crystal & space group & case & functional & remark & result \\
\hline
amorphous form of Ga$_{2}$O$_{3}$ & - & O atom (bonded to 3 Ga; 3.64 Å from the defect) at interstitial H (charge -1; as H on metal; nearest metals Ga at 1.5 Å, Ga at 2.4 Å, Ga at 3.1 Å, Ga at 3.2 Å and Ga at 3.3 Å) & HSE06 on r²SCAN geometries & such values missed their lab check; a learned potential made the glass; usually not the lowest form at this charge; the sign means little, as η is near 1 & quadrupole coupling C_Q of ¹⁷O -4.86 MHz \\
transition state 2 for Si-N bond breaking in the silicon nitride model cluster Si(OH)$_{3}$-NHSiH$_{3}$ by H$_{3}$O⁺ in aqueous acid & - & 4 further explicit waters, etchant at 1 mol/L, associative path; at this point: H transfer & ωB97M-V/SMD//B3LYP-D4 & - & Si-N Wiberg bond order (bond to the leaving group) 0.43; intrinsic atomic orbital charge on the central Si 1.86 e; intrinsic atomic orbital charge on the leaving N -0.93 e \\
amorphous indium zinc oxide with an atomic In:Zn ratio of 1:3 & - & In atom (neighbours O at 2.10, 2.19, 2.20, 2.21 and 2.37 Å; nearest metal Zn at 3.02 Å; 2.1 Å from the defect) at an O vacancy holding one H (charge 0; as H on metal; the missing O was bonded to 1 In and 3 Zn; nearest metals Zn at 1.6 Å, In at 2.1 Å, Zn at 2.1 Å, Zn at 2.1 Å and Zn at 3.1 Å) & HSE06 on r²SCAN geometries & a learned potential made the glass; it may ionize in a larger cell; this form is never the stable one in HSE06 & net s spin on the atom (in its PAW sphere) 0.033 electrons; net p spin on the atom (in its PAW sphere) 0.022 electrons; net d spin on the atom (in its PAW sphere) 0.006 electrons \\
reaction Al(CH3CH(CH2)CH3)(acac)* → Al(acac)* + CH3CH(CH2)CH3* on Al/Cu-terminated η2-CuAl(001) (axes b < c < a) & - & acac: acetylacetonate & optB88-vdW//rev-vdW-DF2 & this method puts whole depositions too far uphill & reaction energy (each species adsorbed separately) 0.50 eV \\
diffusion of the substitutional Si–Rh-vacancy pair along the Σ3 (112)[1$\bar{1}$0] STGB of CsCl-type RhAl & - & - & r2SCAN & not checked against measurements; the defect's lowest form includes an antisite, and might come apart; a path might leave an antisite behind & migration barrier (along [1-10]) 3.65 eV; migration barrier (along [11-1]) 3.90 eV; migration barrier in the easiest direction minus the bulk's 0.11 eV; migration barrier in the easiest direction minus the bulk's, plus the segregation energy -1.66 eV \\
hexagonal La2O3 & P-3m1 & Si on La's site next to Y on La's site, charge 0, spin 1/2, about Cs symmetry, nucleus: La with 7 O at 2.35 to 2.76 Å, 3.98 Å from the atom with the most spin, mean of 2 alike & r²SCAN on HSE06 geometries & this charge is never the stable one & net spin on the atom (in its Voronoi cell) 0.008 electrons \\
α-cristobalite SiO2(101) with 4.9 single silanols per nm² & - & C atom (in C8H19HfN2O2; bonded to 2 O and C) of the adsorbed product of the step O-Hf(NEtMe)3* + AcOH → O-Hf(NEtMe)2(OAc)* + HNEtMe (earlier: Hf(NEtMe)4 binds at O-H and loses NEtMe as HNEtMe), coverage 0.61 per nm² & r²SCAN ΔSCF on r²SCAN+rVV10 geometries & not checked against measurements; the product may have lower forms & initial-state part of the C 1s shift (relative to C bonded to 2 O and C in gaseous AcOH) 0.61 eV \\
clean Co(0001) & - & C atom (bonded to 3 C and Pt) of intact adsorbed Pt(MeCp)Me3, coverage 1.19 × 10¹⁴ cm⁻² & r²SCAN ΔSCF on r²SCAN+rVV10 geometries & not checked against measurements; at best metastable, as a reacted form is lower & core-level C 1s binding-energy shift (relative to C bonded to 3 C and Pt in gaseous Pt(MeCp)Me3, after adding the adsorbate-free surface's work function) -0.36 eV; initial-state part of the C 1s shift (relative to C bonded to 3 C and Pt in gaseous Pt(MeCp)Me3, after adding the adsorbate-free surface's work function) 1.65 eV; final-state (screening) part of the C 1s shift (relative to C bonded to 3 C and Pt in gaseous Pt(MeCp)Me3, after adding the adsorbate-free surface's work function) -2.01 eV \\
Sn at the Σ5(001) twist GB in fcc Rh & - & substituted for Rh, areal solute concentration 1.38 atoms/nm² & r2SCAN & - & shortest Sn-Rh distance 2.78 Å; Bader charge of the Sn solute 0.83 e; expansion normal to the boundary, relative to the clean one 0.04 Å \\
TaB2 & P6/mmm & W migration by the vacancy mechanism, on Ta's site, paired with a vacancy of Ta & RPBE on r²SCAN geometries & the same calculation in r2SCAN missed its lab check & activation energy of diffusion at a fixed vacancy concentration 5.33 eV \\
C on O's site with added H near the interface of amorphous Al2O3 on β-Ga2O3(-201) & - & β-Ga$_{2}$O$_{3}$, 3.4 Å from interface 1 & TASK & one site in one model; a metastable level in HSE06; the passivant doesn't stay bonded at the defect; includes a wider rearrangement of the stack; an unsure charge correction; the same calculation in HSE06 missed its lab check & transition level above valence band of β-Ga2O3 (+5/+4) 2.41 eV; transition level above valence band of β-Ga2O3 (+4/+3) 0.53 eV \\
a free-standing (111) film of 5 cation layers cut from polar orthorhombic (Pca21) ZrO2 & - & polar axis c, with 1 × (O added as a peroxide) on each face per 46 Å² cell & r²SCAN+rVV10 & not checked against measurements; it may have no barrier to the lower form; only metastable & change in ionisation energy from the bare film (from the bulk band edge, mean of both faces) -0.04 eV \\
Si–N bond-breaking reaction of Si(NH$_{2}$)$_{2}$(OH)-N(SiH$_{3}$)$_{2}$ (a cluster representing silicon nitride) with HF and HCl in water & - & 1 M pre-complexed etchant, +3 explicit H2O, associative route & ωB97M-V/SMD//B3LYP-D4 & this method missed its lab check & electronic energy of the third intermediate relative to the separated reactants (adduct) -200.2 kJ/mol; electronic energy of the fourth transition state relative to the separated reactants (H transfer) -168.3 kJ/mol; electronic energy of the fourth intermediate relative to the separated reactants (adduct) -168.3 kJ/mol; electronic energy of the fifth transition state relative to the separated reactants (H transfer) -142.6 kJ/mol; electronic energy of the fifth intermediate relative to the separated reactants (adduct) -205.1 kJ/mol; electronic energy of the sixth transition state relative to the separated reactants (Si-N breaks) -184.4 kJ/mol \\
4H-carborundum & - & Si on the C site complexed with Sc incorporated on the Si sublattice ($\mathrm{Si_{C}}$–$\mathrm{Sc_{Si}}$), 4H polytype, charge +1, on the Si site with 4 C at 1.88 to 1.89 Å and the C site with 4 Si at 1.88 to 1.90 Å, atom: C with 3 Si at 1.83 to 1.84 Å and 1 Sc at 2.14 Å, 2.1 Å from the defect & r²SCAN ΔSCF & such values missed their lab check & core-level C 1s binding-energy shift (relative to the same site in the perfect crystal) -0.55 eV; core-level C 1s binding-energy shift (relative to the mean over C's sites in the perfect crystal) -0.58 eV; initial-state part of the C 1s shift (relative to the same site in the perfect crystal) -0.44 eV; final-state (screening) part of the C 1s shift (relative to the same site in the perfect crystal) -0.11 eV \\
Mo3Al & Pm-3n & Si migration by the vacancy mechanism, starting from Si on Mo's site and a vacancy of Mo, whose lowest pair has Si moved to Al's site & RPBE on r²SCAN geometries & not checked against measurements; the host rearranges differently round the pair and the lone vacancy & solute-vacancy binding energy (positive if they attract) 1.21 eV \\
non-polar orthorhombic (Pbcn) Hf0.5Zr0.5O2 with Se on 6.25% of the anion sites & - & zero stress, one Hf$_{16}$Zr$_{16}$O$_{60}$Se$_{4}$ special quasirandom structure (SQS) & HSE06 on r²SCAN+rVV10 geometries & not checked against measurements & highest filled level relative to the polar Pca21 phase's (aligned at the anions) -0.52 eV; lowest empty level relative to the polar Pca21 phase's (aligned at the anions) 0.25 eV \\
bond scission in SiH$_{2}$I$_{2}$* yielding SiHI$_{2}$* + H* on Si-terminated TaSi$_{2}$(10$\bar{1}$2) after adsorption of an additional 11.8 Si atoms nm⁻² & - & 1.53 nm² of surface per periodic cell & rev-vdW-DF2 & this method missed its lab check on clean surfaces' barriers; it binds differently on the clean surface; the clean surface's value is doubtful & energy of the transition state less that on the clean surface, both relative to the gas 0.90 eV \\
amorphous gallium zinc oxide with an atomic Ga:Zn ratio of 1:2 & - & Ga atom (bonded to 4 O; 2.67 Å from the defect) at interstitial H (charge -1; as H on metal; nearest metals Zn at 1.6 Å, Zn at 1.7 Å, Ga at 2.7 Å, Zn at 3.0 Å and Ga at 3.5 Å) & HSE06 on r²SCAN geometries & such values missed their lab check; a learned potential made the glass; usually not the lowest form at this charge; includes a lasting rearrangement of the glass & quadrupole coupling C_Q of ⁷¹Ga 19.7 MHz \\
fluorinated monoclinic HfO$_{2}$(001) surface with 7.6 bridging F atoms per nm² & - & surface Hf atom (bonded to 4 O and 2 F, and to Cl of the adsorbate; 0.9 Å below the adsorbate-free surface's top heavy atom) beside reacted HCl (split into Cl (on Hf) and H (on O)), coverage 0.95 × 10¹⁴ cm⁻² & r²SCAN ΔSCF on r²SCAN+rVV10 geometries & its lab check passed, but had no case like this; one of several forms of this termination; the surface is metastable, as it has a lower form; its calibration, in a metal, may not carry over; other products may be lower; less sure for a transition metal in a compound & core-level Hf 4f7/2 binding energy (from the vacuum level of the adsorbate-free surface, calibrated to one measured line) 23.05 eV \\
clean Ag(111) & - & surface Ag atom (bonded to H and 9 Ag; level with the adsorbate-free surface's top heavy atom; one of 4 alike) beside the adsorbed product of the step H2 → H* + H* (H2 dissociates at a bond to H), coverage 0.87 × 10¹⁴ cm⁻² & r²SCAN on r²SCAN+rVV10 geometries & the product may have lower forms & Bader charge of Ag (ground state) 0.06 e; Bader charge of Ag (with the core hole, counting its charge) 0.47 e \\
interstitial H near the interface of SiO2 on relaxed Si0.5Ge0.5(001) & - & 8.6 Å into the Si0.5Ge0.5 from interface 1, bonded to 2 Si at charge +1, bonded to 1 Si at charge -1 & HSE06 & one site in one model; this method missed its lab check & effective correlation energy U (charge 0) -0.56 eV \\
Ru(dmbd)(CO)$_{3}$* → Ru(CO)$_{3}$* + dmbd* on Ru(10$\bar{1}$5) at 5.9 CO per nm² precoverage & - & 1.69 nm² cell, dmbd: 2,3-dimethylbutadiene & harmonic transition-state theory on RPBE//rev-vdW-DF2 & any barrier to entering the layer is left out; no saddle was found on the path; may be too fast, as any rise to the separated fragments isn't counted & log10 of the reaction probability per collision from the gas (300 °C, if the layer doesn't block it) -9.8 \\
the reaction Al(CH3O)I2* → AlI2* + CH3O* on Al-terminated D023-ZrAl3(110) & - & - & harmonic transition-state theory on rev-vdW-DF2 & this method missed its lab check on barriers & log10 of the forward rate constant in s⁻¹ (200 °C) 5.3; log10 of the forward rate constant in s⁻¹ (300 °C) 6.6; log10 of the forward rate constant in s⁻¹ (400 °C) 7.6; log10 of the backward rate constant in s⁻¹ (300 °C, per site at unit coverages) 8.6; log10 of the reaction probability per collision from the gas (300 °C) 0.0 \\
amorphous gallium zinc oxide with an atomic Ga:Zn ratio of 2:1 & - & Zn atom (bonded to 4 O; 3.15 Å from the defect) at an O vacancy (charge +2; the missing O was bonded to 2 Ga and 1 Zn; nearest metals Zn at 1.7 Å, Ga at 2.2 Å, Ga at 2.6 Å, Ga at 3.1 Å and Zn at 3.1 Å) & LAK on r²SCAN geometries & such values missed their lab check; a learned potential made the glass; includes a lasting rearrangement of the glass & quadrupole coupling C_Q of ⁶⁷Zn -23.0 MHz \\